{"compound": "LaMgAgSn2", "space_group": "I-4m2", "method": "r²SCAN", "volume-normalized absorption cross section of a small nanosphere in water (400–700 nm) [μm²/μm³]": 14, "volume-normalized absorption cross section of a small nanosphere in water (700–1350 nm) [μm²/μm³]": 6.7}
{"compound": "SrMg5Pd2", "space_group": "Immm", "method": "r²SCAN", "volume-normalized absorption cross section of a small nanosphere in water (400–700 nm) [μm²/μm³]": 33, "volume-normalized absorption cross section of a small nanosphere in water (700–1350 nm) [μm²/μm³]": 2.4}
{"compound": "NiPdAg intermetallic", "space_group": "P4/nmm", "method": "r²SCAN", "volume-normalized absorption cross section of a small nanosphere in water (400–700 nm) [μm²/μm³]": 19, "volume-normalized absorption cross section of a small nanosphere in water (700–1350 nm) [μm²/μm³]": 3.7}
{"compound": "W3CrB3 (tungsten chromium boride)", "space_group": "Cmcm", "method": "r²SCAN", "volume-normalized absorption cross section of a small nanosphere in water (400–700 nm) [μm²/μm³]": 14, "volume-normalized absorption cross section of a small nanosphere in water (700–1350 nm) [μm²/μm³]": 3.6}
{"compound": "AuZn8 intermetallic", "space_group": "I4/mmm", "method": "r²SCAN", "volume-normalized absorption cross section of a small nanosphere in water (400–700 nm) [μm²/μm³]": 8.6, "volume-normalized absorption cross section of a small nanosphere in water (700–1350 nm) [μm²/μm³]": 0.82}
{"compound": "Mg3Ir intermetallic", "space_group": "P63/mmc", "method": "r²SCAN", "volume-normalized absorption cross section of a small nanosphere in water (400–700 nm) [μm²/μm³]": 19, "volume-normalized absorption cross section of a small nanosphere in water (700–1350 nm) [μm²/μm³]": 5.7}
{"compound": "Ba3Pt2Au3 intermetallic", "space_group": "Cmcm", "method": "r²SCAN", "volume-normalized absorption cross section of a small nanosphere in water (400–700 nm) [μm²/μm³]": 17, "volume-normalized absorption cross section of a small nanosphere in water (700–1350 nm) [μm²/μm³]": 7.6}
{"compound": "Mg8In3Ga2 intermetallic", "space_group": "Cmmm", "method": "r²SCAN", "volume-normalized absorption cross section of a small nanosphere in water (400–700 nm) [μm²/μm³]": 8.7, "volume-normalized absorption cross section of a small nanosphere in water (700–1350 nm) [μm²/μm³]": 4.1}
{"compound": "Sc6CoIn2", "space_group": "P-62m", "method": "r²SCAN", "volume-normalized absorption cross section of a small nanosphere in water (400–700 nm) [μm²/μm³]": 18, "volume-normalized absorption cross section of a small nanosphere in water (700–1350 nm) [μm²/μm³]": 5.9}
{"compound": "Li7Sn3", "space_group": "P21/m", "method": "r²SCAN", "volume-normalized absorption cross section of a small nanosphere in water (400–700 nm) [μm²/μm³]": 11, "volume-normalized absorption cross section of a small nanosphere in water (700–1350 nm) [μm²/μm³]": 7.0}
{"compound": "Ti3CoPt2 intermetallic", "space_group": "P4/mmm", "method": "r²SCAN", "volume-normalized absorption cross section of a small nanosphere in water (400–700 nm) [μm²/μm³]": 14, "volume-normalized absorption cross section of a small nanosphere in water (700–1350 nm) [μm²/μm³]": 4.2}
{"compound": "Sc3Cu3Zn8 intermetallic", "space_group": "Immm", "method": "r²SCAN", "volume-normalized absorption cross section of a small nanosphere in water (400–700 nm) [μm²/μm³]": 23, "volume-normalized absorption cross section of a small nanosphere in water (700–1350 nm) [μm²/μm³]": 3.9}
{"compound": "Y3Ru2Ga3 intermetallic", "space_group": "Cmcm", "method": "r²SCAN", "volume-normalized absorption cross section of a small nanosphere in water (400–700 nm) [μm²/μm³]": 17, "volume-normalized absorption cross section of a small nanosphere in water (700–1350 nm) [μm²/μm³]": 4.8}
{"compound": "Au9Zn4 intermetallic", "space_group": "I4/m", "method": "r²SCAN", "volume-normalized absorption cross section of a small nanosphere in water (400–700 nm) [μm²/μm³]": 25, "volume-normalized absorption cross section of a small nanosphere in water (700–1350 nm) [μm²/μm³]": 1.5}
{"compound": "Mg4CuIn3", "space_group": "P4/mmm", "method": "r²SCAN", "volume-normalized absorption cross section of a small nanosphere in water (400–700 nm) [μm²/μm³]": 8.1, "volume-normalized absorption cross section of a small nanosphere in water (700–1350 nm) [μm²/μm³]": 1.6}
{"compound": "Zr2Ni3Sn2", "space_group": "R3m", "method": "r²SCAN", "volume-normalized absorption cross section of a small nanosphere in water (400–700 nm) [μm²/μm³]": 10, "volume-normalized absorption cross section of a small nanosphere in water (700–1350 nm) [μm²/μm³]": 4.3}
{"compound": "Ti3Fe2Sn3 intermetallic", "space_group": "P-62m", "method": "r²SCAN", "volume-normalized absorption cross section of a small nanosphere in water (400–700 nm) [μm²/μm³]": 13, "volume-normalized absorption cross section of a small nanosphere in water (700–1350 nm) [μm²/μm³]": 3.9}
{"compound": "Ni3In4 intermetallic", "space_group": "C2/m", "method": "r²SCAN", "volume-normalized absorption cross section of a small nanosphere in water (400–700 nm) [μm²/μm³]": 16, "volume-normalized absorption cross section of a small nanosphere in water (700–1350 nm) [μm²/μm³]": 5.7}
{"compound": "Co3Ni2", "space_group": "R-3m", "method": "r²SCAN", "volume-normalized absorption cross section of a small nanosphere in water (400–700 nm) [μm²/μm³]": 13, "volume-normalized absorption cross section of a small nanosphere in water (700–1350 nm) [μm²/μm³]": 3.5}
{"compound": "Y2IrPtC (yttrium iridium platinum carbide)", "space_group": "P4/mmm", "method": "r²SCAN", "volume-normalized absorption cross section of a small nanosphere in water (400–700 nm) [μm²/μm³]": 20, "volume-normalized absorption cross section of a small nanosphere in water (700–1350 nm) [μm²/μm³]": 7.6}
{"compound": "Ca3Zn9Ga2 intermetallic", "space_group": "Immm", "method": "r²SCAN", "volume-normalized absorption cross section of a small nanosphere in water (400–700 nm) [μm²/μm³]": 14, "volume-normalized absorption cross section of a small nanosphere in water (700–1350 nm) [μm²/μm³]": 3.5}
{"compound": "Ni8Sb (nickel antimonide)", "space_group": "I4/mmm", "method": "r²SCAN", "volume-normalized absorption cross section of a small nanosphere in water (400–700 nm) [μm²/μm³]": 18, "volume-normalized absorption cross section of a small nanosphere in water (700–1350 nm) [μm²/μm³]": 3.8}
{"compound": "Sr2Pt6AlP (strontium platinum aluminum phosphide)", "space_group": "R-3m", "method": "r²SCAN", "volume-normalized absorption cross section of a small nanosphere in water (400–700 nm) [μm²/μm³]": 16, "volume-normalized absorption cross section of a small nanosphere in water (700–1350 nm) [μm²/μm³]": 5.1}
{"compound": "CaMgAuIn intermetallic", "space_group": "C2/m", "method": "r²SCAN", "volume-normalized absorption cross section of a small nanosphere in water (400–700 nm) [μm²/μm³]": 16, "volume-normalized absorption cross section of a small nanosphere in water (700–1350 nm) [μm²/μm³]": 5.4}